First-principles data

Neutral H in an interstitial position in SnSi3Ge4 in Amm2 (32-atom supercell, referenced to the pure elements) was studied in PET-OMAD-S (machine-learned potential), where its defect formation energy equals 0.80 eV.
Within DFT (PBEsol), BaSrZrTiO6 in F-43m is found to have a volume of 13.2 Å³/atom.
The (10-10) face of Al6As5P in P31m (12.0 Å slab) was studied in WC, where its electron affinity equals 3.78 eV.
A sheet of TiSnSe4 in P2_1/m (1L) was studied in DFT-LDA, where its cleavage energy equals 0.26 J/m2.
Within DFT (r2SCAN), a C atom occupying a N lattice site (site 2 of 2) in In3NP2 in Pm (1-in-4 replacement) is found to have a substitution energy of 2.22 eV.
Within DFT (PBEsol), Zn2SeTe in Cm (at a (11-20) biaxial strain of -1.5%) is found to have a lattice constant a of 7.040 Å, a lattice constant b of 4.201 Å and a lattice constant c of 6.682 Å.
A neutral Si-site vacancy (site 2 of 2) in GeSi3O8 in P2/m (48-atom supercell, referenced to the pure elements) was studied in DFT (PBEsol), where its defect formation energy equals 14.33 eV.
Within DFT-LDA, Ca2N in R-3m is found to have a density of states within about 0.4 eV of the Fermi level of 0.314 states/eV per atom.
Within PW91, the (100) surface of PdNiGe2 in Pmn21 (3.6 Å film) (remark: doubtful: it includes the strain energy of another functional's geometry) is found to have a surface energy of 1.08 J/m2.
Within DFT (PBEsol), a neutral As-site vacancy (site 3 of 3) in In2Ga3As3Sb2 in Cm (30-atom simulation cell) (remark: doubtful: the moment doesn't fit the electron count, so bands are partly filled on this k-mesh) is found to have a net spin moment of the cell of 0.562 μB and a largest spin moment on one atom of 0.045 μB.
The (10-10) face of HfTaC2 in R-3m (4.6 Å slab) was studied in DFT (PBE) (remark: doubtful: it includes the strain energy of another functional's geometry), where its surface energy equals 4.00 J/m2.
A sheet of WSSe in P-3m1 (5L) was studied in DFT (PBE) (remark: doubtful), where its ionization energy equals 4.35 eV.
Within DFT (PBEsol), a Mg atom occupying a Zn lattice site (next to 3 S and 1 Se) in Zn2SSe in R3m (1-in-14 replacement) is found to have a lattice constant a of 3.905 Å, a lattice constant c of 19.13 Å, a mean distance from the doped site to its 4 nearest neighbours of 2.480 Å and a change in volume per atom of 1.245 %.
Within PW91, the (100) surface of NiCu4 in C2/m (3.6 Å film) (remark: doubtful: it includes the strain energy of another functional's geometry) is found to have a surface energy of 2.06 J/m2.
Within DFT (PBEsol), Ta2NbVSe16 in I422 is found to have a density of 6.782 g/cm³, a mean distance to the nearest neighbour of 2.555 Å, a lattice constant a of 8.263 Å, a lattice constant c of 12.69 Å, a mean distance from Nb to its 8 nearest neighbours of 2.672 Å and a mean distance from V to its 8 nearest neighbours of 2.574 Å.
P substituting for S in Cu2S in I41/amd (under +0.75% of biaxial strain in the (001) plane, 1 in 8) was studied in DFT (PBE) (remark: doubtful: it includes the strain energy of another functional's geometry), where its substitution energy equals 0.68 eV.
The (010) face of baddeleyite-type TiO2 (9.7 Å slab) was studied in DFT (PBE), where its electron affinity equals 2.19 eV. When TiO2 (phase not stated) is measured, the electron affinity is 4.1 eV (from conduction band minimum versus vacuum).
Within SevenNet-0 (machine-learned potential), a neutral S vacancy (next to 2 Bi and 4 Sb) in a sheet of BiSbSTe2 (20-atom cell, from the pure elements) is found to have a defect formation energy of 1.10 eV.
Within PET-OMat-S+D3(BJ) (machine-learned potential), Ga2Al4AsPSb4 in P3m1 is found to have a shear modulus (Hill average) of 31.37 GPa, a Young's modulus (Hill average) of 79.83 GPa, an elastic constant C11 of 106.1 GPa, an elastic constant C12 of 38.31 GPa, an elastic constant C13 of 30.11 GPa and an elastic constant C33 of 117.0 GPa.
GaTeCl in Pnnm was studied in PBE+D3(BJ), where its energy of formation equals -0.74 eV/atom.
The (11-20) face of anti-CdCl2-type Y2C (5.3 Å slab) was studied in r2SCAN+rVV10 (remark: doubtful: it includes the strain energy of another functional's geometry), where its surface energy equals 1.63 J/m2.
The (001) face of MgZr2O5 in Cmcm (15.6 Å slab) was studied in DFT (PBEsol), where its mean distance to the nearest neighbour equals 1.981 Å, its distance between the film's outermost nuclei equals 14.53 Å and its shortest distance between two atoms equals 1.822 Å.
Within DFT (PBEsol), a neutral Sn-site vacancy (site 2 of 2) in GeSn3Si2N8 in C2 (28-atom supercell, referenced to the pure elements) is found to have a defect formation energy of 7.97 eV.
Within PET-MAD-S 1.6+D3(BJ) (machine-learned potential), Al4AsP3 in P-43m is found to have a shear modulus (Hill average) of 45.56 GPa, a Young's modulus (Hill average) of 114.6 GPa, a highest zone-centre vibration of the computed cell of 429.7 cm⁻¹, an energy of mixing from AlAs and AlP in the F-43m structure of 5.421 meV/atom, a Poisson's ratio (Hill average) of 0.257 and a Vickers hardness (empirical estimate) of 6.879 GPa.